Tm3CoAl5 in R-3 was studied in PBE, where its formation energy equals -0.37 eV/atom. Hf2ZrTi3N6 in Cm was studied in MACE-MPA-0 (machine-learned potential), where its formation energy equals -1.76 eV/atom. Within LAK, Ac2ZnGe in Fm-3m (remark: doubtful: it includes the strain energy of another functional's geometry) is found to have a formation energy of -0.40 eV/atom. Cs2HfMgBr6 in P-3m1 was studied in r2SCAN (remark: doubtful: it includes the strain energy of another functional's geometry), where its formation energy equals -1.72 eV/atom. ferroelectric orthorhombic hafnium(IV) oxide was studied in RPBE (remark: doubtful: it includes the strain energy of another functional's geometry), where its formation energy equals -3.23 eV/atom. When HfO2 (monoclinic, P21/c) is measured, the formation enthalpy is -1144.7 kJ/mol (298 K). Mo3SnS8 in Pmm2 was studied in PBEsol (remark: doubtful: it includes the strain energy of another functional's geometry), where its formation energy equals -0.63 eV/atom. Pb3TiZr2O9 in Cmmm was studied in r2SCAN, where its formation energy equals -2.67 eV/atom. Ti8CN7 in Cmmm was studied in PBE, where its formation energy equals -1.64 eV/atom. InGa5As3P3 in P3m1 was studied in PET-OMat-S+D3(BJ) (machine-learned potential), where its formation energy equals -0.28 eV/atom. Within LDA, Mg3SeTe2 in I-4m2 is found to have a formation energy of -0.96 eV/atom. Within PBE, TaMo2Cu2Al6 in Cm is found to have a formation energy of -0.16 eV/atom. Na2MgSiO4 in C2221 was studied in MACE-MPA-0 (machine-learned potential), where its formation energy equals -2.59 eV/atom.